We ran DFT (r2SCAN) on Hg₄MgSTe₄ in No. 119 and found that its lowest optical-branch frequency at the BZ center (negative for an imaginary mode) is 10.33 cm-1.
When the Ti-Mn compound Ti₃Mn in No. 71 (at a pressure of 6 GPa) is calculated with DFT (r2SCAN), the lowest optical-branch frequency at the BZ center (negative for an imaginary mode) is 98.24 cm-1.
When the Pt-Pd compound Pt₅Pd in No. 65 (shear strain of +4.5% between the [001] and [100] directions) is calculated with EAM (force field), the lowest optical-branch frequency at the BZ center (negative for an imaginary mode) is 81.93 cm-1.
When GaIn₃P₃As in No. 8 ((001) in-plane biaxial strain of -1.2%) is calculated with DFT-PBEsol, the lowest optical-branch frequency at the BZ center (negative for an imaginary mode) is 44.54 cm-1.
When the Rh-Sn compound RhSn₂ in No. 140 ((001) in-plane biaxial strain of -1%) is calculated with HISS, the lowest optical-branch frequency at the BZ center (negative for an imaginary mode) is 103.4 cm-1.
We ran PET-OMAD-S+D3(BJ) (machine-learned potential) on B2GaAl2N5 in I-4m2 and found that its lowest optical-branch frequency at the BZ center (negative for an imaginary mode) is 159.9 cm-1.
We ran DFT (r2SCAN) on HfSiO₄ in No. 216 and found that its lowest optical-branch frequency at the BZ center (negative for an imaginary mode) is 47.62 cm-1.
When the scandium vanadium nitride ScVN₂ in No. 166 is calculated with DFT-PBEsol, the lowest optical-branch frequency at the BZ center (negative for an imaginary mode) is 208.4 cm-1.
We ran DFT-PBEsol on the Mo-In-Sn compound Mo₂InSn₃ in No. 42 and found that its lowest optical-branch frequency at the BZ center (negative for an imaginary mode) is 98.19 cm-1.
We ran MACE-MPA-0 (machine-learned potential) on the Y-Pt-Al compound YPt₂Al₃ in No. 191 and found that its lowest optical-branch frequency at the BZ center (negative for an imaginary mode) is 86.41 cm-1.
When the Ni-Pt-Cu compound NiPtCu₈ in No. 83 (+1.6% equibiaxial strain in (001), other strain components zero) is calculated with DFT (r2SCAN), the lowest optical-branch frequency at the BZ center (negative for an imaginary mode) is 105.9 cm-1.
When YAsO₄ in No. 88 (lattice parameters set to ScAsO₄ values) is calculated with MACE-MPA-0 (machine-learned potential), the lowest optical-branch frequency at the BZ center (negative for an imaginary mode) is 142.4 cm-1.